Simulation summary

Formula	Space group	Theory	Calculated bandgap [eV]
rhombohedral As2Ge3S3Te3	#160	HSE12s	0.00